With DFT-r2SCAN, we obtain for a Ga atom (bonded to 5 O; 3.93 Å from the defect) at interstitial H (charge +1; as a hydroxyl; nearest metals Ga at 2.5 Å, Ga at 2.5 Å, Ga at 2.8 Å, Zn at 3.1 Å and Zn at 3.3 Å) in gallium zinc oxide (amorphous, 5 Ga per 1 Zn) (remark: not checked against measurements; a learned potential made the glass; without the cell's charged background, about 0.2 eV higher per unit of positive charge; with the core hole its sign may differ) a ΔE_B(Ga 1s, initial state) with respect to the pristine-film Ga average of -0.08 eV and a change in the atom's initial-state Ga 1s binding energy on introducing the defect of 0.04 eV.
Calculations on a Ga atom (bonded to 4 O; to 5 O without the defect; 2.46 Å from the defect) at interstitial H (charge -1; as a hydroxyl; nearest metals Ga at 2.4 Å, In at 2.4 Å, Ga at 2.5 Å, Zn at 2.6 Å and Ga at 2.7 Å) in amorphous In-Ga-Zn oxide (In:Ga:Zn = 1:4:1) with DFT-r2SCAN (remark: not checked against measurements; a learned potential made the glass; metals trap two of the electrons, and in HSE06 such forms are almost never as stable as charge +1; without the cell's charged background, about 0.2 eV higher per unit of positive charge; with the core hole its sign may differ) yield a ΔE_B(Ga 1s, initial state) with respect to the pristine-film Ga average of 0.22 eV and a change in the atom's initial-state Ga 1s binding energy on introducing the defect of 0.04 eV.
Calculations on a Ga atom (bonded to 4 O; 3.90 Å from the defect) at interstitial H (charge -1; as H on metal; nearest metals Ga at 1.6 Å, Zn at 2.1 Å, Zn at 2.8 Å, Ga at 2.9 Å and Zn at 3.5 Å) in gallium zinc oxide (amorphous, 2 Ga per 1 Zn) with DFT-r2SCAN (remark: not checked against measurements; a learned potential made the glass; usually not the lowest form at this charge; includes a lasting rearrangement of the glass; without the cell's charged background, about 0.2 eV higher per unit of positive charge; with the core hole its sign may differ) yield a ΔE_B(Ga 1s, initial state) with respect to the pristine-film Ga average of 0.10 eV and a change in the atom's initial-state Ga 1s binding energy on introducing the defect of -0.03 eV.